Simulation summary

r²SCAN predicts that stannite Cu2ZnSiTe4 (I-42m) (+1.6% biaxial strain in the (001) plane) has a strain-induced change in total energy of 3.093 meV per atom and an average of the two in-plane principal stresses (tension taken as positive) of 1.125 GPa. WC gives La₂AgAuIn₄ (Amm2) an average DOS within approximately ±0.2 eV of the Fermi level of 0.471 states/eV per atom.